* thermal ALD of CuAl2 on Al/Cu-terminated θ-CuAl2(101) from Cu(P(CH3)3)(acac), then AlCl3, then H2, doses: 10 Pa for 2 s then 100 Pa for 10 s then 100 Pa for 10 s, with 5 s purges, acac: acetylacetonate: a mean-field microkinetic model on RPBE//rev-vdW-DF2 (worse than guessing on published processes) (remark: this model missed its lab check; growth from the precursor alone may be false; the precursor already loosens a ligand as it lands; the model has no sink for the precursor's carbon, so any that stays limits growth; saturation is unsure, as dense layers rebuild the surface; no growth of CuAl2; that may be false, as this functional puts deposition too far uphill) net Al growth per cycle at 400 °C -0.12 atoms/nm², net Cu growth per cycle at 400 °C -0.059 atoms/nm²
* amorphous In-Ga-Zn oxide (In:Ga:Zn = 5:1:6), O atom (bonded to 1 In and 3 Zn; 3.29 Å from the defect) at interstitial H (charge -1; as a hydroxyl; nearest metals In at 2.6 Å, In at 2.6 Å, In at 2.6 Å, Ga at 2.7 Å and Zn at 2.9 Å): HSE06 on r2SCAN geometries (remark: such values missed their lab check; a learned potential made the glass; it may ionize in a larger cell; metals trap two of the electrons, and in HSE06 such forms are almost never as stable as charge +1; includes a lasting rearrangement of the glass) ¹⁷O QCC (C_Q) 2.28 MHz
* HfO2 glass, reaction Hf-O + H2S → Hf-SH + H-O of one molecule with one Hf-O bond, at one 2.08 Å bond picked for a low transition state and for a low product, with the attacked Hf bonded to 6 O, and the leaving O to 3 Hf at angles of 106° and 147° to the bond: r2SCAN+rVV10 (remark: a learned potential made the glass; other bonds change too) zero-point vibrational energy correction for the pre-reactive complex with respect to the separated molecule and glass 0.10 eV
* carbon in-diffusion at Ru(10-11), 1.5 C atoms/nm², from its most stable site on the surface to that up to 2.15 Å deep: r2SCAN+rVV10 on rescaled rev-vdW-DF2 geometries (remark: the same calculation in rev-vdW-DF2 missed its lab check) overall ΔE‡ (no ZPE correction) 1.76 eV
* atomic N adsorbed on AlN(0001), with three F for every four top Al atoms, coverage 1.00 per nm²: r2SCAN+rVV10 (remark: the slab has an unscreened polarization field; a bond of the surface opens) total Bader charge summed over the adsorbate atoms, net of nuclear charge -1.07 e, E_vac(after adsorption) − E_vac(before adsorption) -0.41 eV, absolute Hirshfeld spin moment of the adsorbate 0.60 Bohr magnetons
* N diffusion along the Σ7 (321)[-111] symmetric tilt grain boundary in bcc Ta: r²SCAN (remark: this method missed its lab check) E_seg relative to the most stable bulk Ta site (negative = bound) -0.31 eV
* MgZnO2 (Pmc2₁) with 6.25% Mo substitution for Mg (1.3×10²¹ cm⁻³), ordered alloy, periodic array of neutral dopants, at the undoped r2SCAN lattice, site symmetry 1, no spin-orbit coupling: LAK on r2SCAN geometries (remark: the same calculation in HSE06 missed its lab check; another form is close in energy, and other methods may prefer it) m_opt,a of the pristine host under rigid-band electron doping to the same carrier concentration 0.496 m_e, m_opt,b of the pristine host under rigid-band electron doping to the same carrier concentration 0.514 m_e, cc component of the optical mass tensor for undoped host bands rigidly filled to the same electron density 0.505 m_e
* In-Ga-Zn oxide (amorphous, 2:1:3 metal atomic ratio), O atom (bonded to 2 In and 2 Zn; 3.00 Å from the defect) at interstitial H (charge -1; as H on metal; nearest metals Zn at 1.7 Å, Zn at 1.7 Å, Zn at 2.6 Å, Zn at 2.7 Å and Zn at 3.0 Å): r²SCAN (remark: not checked against measurements; a learned potential made the glass; usually not the lowest form at this charge; includes a lasting rearrangement of the glass; without the cell's charged background, about 0.2 eV higher per unit of positive charge; with the core hole its sign may differ) initial-state contribution to the O 1s binding energy shift from the average over O atoms in the defect-free film -0.33 eV, initial-state chemical shift of the O 1s XPS binding energy from the same atom's defect-free value -0.03 eV